First-principles data

| Crystal | Space group | System | Theory | Remark | Formation energy [eV] |
|---|---|---|---|---|---|
| LaCoIn<sub>5</sub> | P4/mmm | neutral In antisite on the Co site (InCo), 28-atom cell, chemical potentials of the pure elements | HSE | doubtful: it includes the strain energy of another functional's geometry | 0.3 |
| Hf<sub>3</sub>RuCu<sub>2</sub> | P4/mmm | neutral Hf monovacancy (VHf) (next to 8 Cu), 24-atom cell, chemical potentials of the pure elements | r²SCAN | - | 2.3 |
| Pd<sub>3</sub>S<sub>4</sub> | Fd-3m | neutral S antisite on the Pd site (SPd) (6-fold site), supercell of 56 atoms, under sulfur-rich conditions | rMS-RPBEl | doubtful: it includes the strain energy of another functional's geometry | 2.6 |
| Au<sub>3</sub>Ag<sub>2</sub> | P4/m | neutral Au monovacancy (VAu) (next to 6 Ag and 6 Au), supercell of 30 atoms, under gold-rich conditions | GGA-PBEsol | - | 1.0 |
| MgZn2Se3 | I-4m2 | neutral Se vacancy (next to 4 Zn), 30-atom cell, from the pure elements | r2SCAN+D3(BJ) | - | 4.1 |
| GeNb<sub>2</sub>SiSb<sub>2</sub> | P-4m2 | neutral Nb antisite on the Sb site (NbSb), 24-atom cell, chemical potentials of the pure elements | r2SCAN+SOC | - | 2.4 |
| TaV<sub>2</sub> | P6<sub>3</sub>/mmc | neutral Ta monovacancy (v<sub>Ta</sub>), supercell of 36 atoms, under tantalum-rich conditions | HSE | doubtful: it includes the strain energy of another functional's geometry | 7.1 |
| YSc2InN4 | C2/m | neutral N vacancy (next to 1 In, 4 Sc and 1 Y), 32-atom cell, from the pure elements | optPBE-vdW | doubtful: it includes the strain energy of another functional's geometry | 3.1 |